formula & space group & system & functional & remark & result & experimental value \\
\hline
Ti2Nb & I4/mmm & (0 0 1) surface plane, t_film = 13.1 Å & r²SCAN & - & N(E) within ~0.2 eV of EF 1.717 states/eV per atom & - \\
MgAu4CuAl2 & R-3m & (10-10) surface plane, t_film = 6.4 Å & r²SCAN & doubtful: the cells may differ in a second way, such as a distortion that only some of them made, so their differences needn't come from the stated change & N(E) within ~0.2 eV of EF 0.291 states/eV per atom & - \\
NiHfAs2 & - & (100) film, about 10 Å thick (on the ordered crystal's own axes), with Bi for the outermost As & MS-B86bl & - & N(E) within ~0.2 eV of EF 0.642 states/eV per atom & - \\
TaW2Mo & P4mm & (1 1 0) surface plane, t_film = 9.0 Å & WC & - & N(E) within ~0.2 eV of EF 0.696 states/eV per atom & - \\
Ta3NbMn2 & P4/mmm & (1 0 1) surface plane, t_film = 11.7 Å & OFR2 & - & N(E) within ~0.2 eV of EF 0.898 states/eV per atom & - \\
HfPd2Si2 & I4/mmm & - & WC & - & N(E) within ~0.2 eV of EF 0.494 states/eV per atom & - \\
Sn3TeSe3 & P21/m & (1 0 0) surface plane, t_film = 8.8 Å & optB86b-vdW & - & N(E) within ~0.2 eV of EF 0.318 states/eV per atom & - \\
Sr2Pd & - & (001) slab, roughly 10 angstroms thick & r²SCAN & - & N(E) within ~0.2 eV of EF 0.693 states/eV per atom & - \\
AuIn & Cmcm & (0 0 1) surface plane, t_film = 10.7 Å & r²SCAN & - & N(E) within ~0.2 eV of EF 0.368 states/eV per atom & - \\
Hf2In4Ga & P4/mbm & (100) surface, 15.0 Å film & r²SCAN & - & N(E) within ~0.2 eV of EF 0.632 states/eV per atom & - \\
Y8RuCu2 & C2/m & (1 0 0) surface plane, t_film = 8.1 Å & r²SCAN & - & N(E) within ~0.2 eV of EF 0.933 states/eV per atom & - \\
Hf3N & P6322 & (11-20) surface plane, t_film = 11.0 Å & optPBE-vdW & - & N(E) within ~0.2 eV of EF 0.957 states/eV per atom & - \\
Sc2BiSe & R-3m & (10-10) surface plane, t_film = 3.4 Å & r²SCAN+D3(BJ) & - & N(E) within ~0.2 eV of EF 1.122 states/eV per atom & - \\
MnPd3Ga2 & P4/mmm & (1 1 0) surface plane, t_film = 6.6 Å & r²SCAN & doubtful & N(E) within ~0.2 eV of EF 0.398 states/eV per atom & - \\
Cu3Sn2Bi & P63/mmc & (10-10) surface plane, t_film = 7.3 Å & HSE06 & - & N(E) within ~0.2 eV of EF 0.345 states/eV per atom & - \\
Ti3MoRh & Cmcm & - & r²SCAN+SOC & - & N(E) within ~0.2 eV of EF 0.956 states/eV per atom & - \\
MnPt2Al & P4/mmm & (1 1 0) surface plane, t_film = 12.1 Å & LDA & not the ground state & N(E) within ~0.2 eV of EF 0.497 states/eV per atom; spin polarisation of the electronic states near the Fermi level -28.38 %; largest atomic spin magnetic moment 4.147 μB & - \\
WPtCu & P4/nmm & (1 0 0) surface plane, t_film = 5.5 Å & PBEsol & - & N(E) within ~0.2 eV of EF 0.663 states/eV per atom & - \\
Sc5SeS5 & P-1 & (0 1 0) surface plane, t_film = 5.5 Å & r²SCAN & - & N(E) within ~0.2 eV of EF 0.380 states/eV per atom & - \\
HfV2P & Cmcm & - & PBEsol & - & N(E) within ~0.2 eV of EF 0.496 states/eV per atom; GH 114.7 GPa; E_Hill 286.2 GPa; isotropic Poisson ratio (VRH) 0.247; aggregate compressional wave velocity VP 6.196 km s⁻¹; speed of sound (shear waves, polycrystal) 3.591 km s⁻¹ & - \\
Ba2SnBi2 & Immm & (0 0 1) surface plane, t_film = 15.3 Å & r²SCAN+SOC & - & N(E) within ~0.2 eV of EF 0.587 states/eV per atom & - \\
Pt2Ga2Al & P-3m1 & - & MS-PBEl & - & N(E) within ~0.2 eV of EF 0.191 states/eV per atom & - \\
AuCu2Zn & - & (110) slab, t_film ≈ 9 Å, surface ∥ parent {101}_tet, Ag replacing the outermost Au & HSE06 & doubtful & N(E) within ~0.2 eV of EF 0.244 states/eV per atom & - \\
CoNi3 & P-6m2 & - & HSE06 & doubtful: the cells may be in different spin or electronic states, so their differences needn't come from the stated change & N(E) within ~0.2 eV of EF 0.465 states/eV per atom; spin polarisation of the electronic states near the Fermi level -57.62 %; largest atomic spin magnetic moment 2.123 μB & CoNi3 (Fm-3m): ordered moment 1.9 μB (for Co, neutron diffraction) \\